DFT results

Formula  Space group  System  Method  Remark  Electron band mass [m_0]  experiment
Y2InGaO6  R3  at 8 gigapascals  PBEsol  -  0.36  -
Y2ZrN2S2  P-6m2  -  vdW-DF-cx  -  0.65  -
Al4In7GaN12  P3m1  -  PBEsol  -  0.08  -
Rb3Cl2Br  P-3m1  -  PBE  -  0.36  -
PbPSe3  P2_1/c  -  mBJ  doubtful: the k-points may have missed a band edge, or a crossing of bands  0.74  -
ordered InP0.75As0.25  Cm  -  rSCAN  -  0.06  -
HgTiO2Cl2  Pmm2  -  PBE+D3(BJ)  -  0.70  -
SiO2  P6222  +1.5% uniaxial strain along [1-100], other dimensions held  LDA  -  0.53  SiO2 (amorphous): electron mass 0.5 m_e (film, tunnelling effective mass, thermally grown thin oxide, Fowler-Nordheim tunnelling)
HfZrCl8  P-1  -1.2% biaxial strain in the (100) plane  PBE+D3(BJ)  doubtful  4.47  -
KScSn2O6  P4/mmm  -  SCAN  -  0.26  -
Ga3PAs2  Cm  +2.4% uniaxial strain along [001], other dimensions held  PBE  -  0.03  -
KLi2AuO2  I4mm  -  mBJ  -  1.20  -